{"formula": "amorphous In-Ga-Zn oxide (In:Ga:Zn = 1:3:2)", "case": "O atom (bonded to 1 Ga and 3 Zn; to 1 Ga and 2 Zn without the defect; 3.19 Å from the defect) at interstitial H (charge -1; as H on metal; nearest metals Ga at 1.6 Å, Ga at 2.4 Å, Zn at 2.4 Å, Ga at 2.8 Å and Zn at 2.9 Å)", "xc": "HSE06 on r²SCAN geometries", "remark": "such values missed their lab check; a learned potential made the glass; usually not the lowest form at this charge; includes a lasting rearrangement of the glass", "nuclear quadrupole coupling constant C_Q of ¹⁷O [MHz]": 3.44}
{"formula": "third transition state in the aqueous cleavage of the Si-Si bond of SiH(GeH3)2-SiH3 (a cluster model of SiGe) by HF2⁻", "case": "3 further explicit waters, etchant at 1 mol/L, associative path; at this point: 2 H transfers", "xc": "B3LYP-D4/C-PCM", "Si(central)–Si(leaving) bond length [Å]": 4.013, "imaginary frequency magnitude [cm-1]": 266}
{"formula": "an isolated pair of neutral K and Sn atoms", "case": "lowest electronic state found, spin-unrestricted", "xc": "scalar-relativistic r²SCAN", "N↑ − N↓ at 0.6 Å separation": 3, "N↑ − N↓ at 0.7 Å separation": 3, "N↑ − N↓ at 0.8 Å separation": 3, "N↑ − N↓ at 0.9 Å separation": 3, "N↑ − N↓ at 1 Å separation": 1, "N↑ − N↓ at 1.1 Å separation": 1}
{"formula": "amorphous In-Ga mixed oxide with a molar In-to-Ga ratio of 3:1", "case": "In atom (neighbours O at 2.08, 2.11, 2.16, 2.17 and 2.30 Å; nearest metal In at 3.33 Å; 2.34 Å from the defect) at an O vacancy (charge +1; the missing O was bonded to 3 In; nearest metals In at 2.1 Å, In at 2.3 Å, In at 2.4 Å, In at 2.8 Å and Ga at 3.7 Å)", "xc": "HSE06 on r²SCAN geometries", "remark": "not checked against measurements; a learned potential made the glass; it may ionize in a larger cell; this method's Ga and In couplings were 30 to 70% too small in two measured radicals; the isotropic part lacks core polarization; this form is never the stable one in HSE06", "¹¹⁵In hyperfine tensor average (Axx + Ayy + Azz)/3 [MHz]": 660, "principal value of A(¹¹⁵In) with the smallest magnitude [MHz]": 634, "¹¹⁵In HFCC (intermediate-magnitude principal component) [MHz]": 638, "largest-magnitude principal value of the ¹¹⁵In hyperfine tensor [MHz]": 708}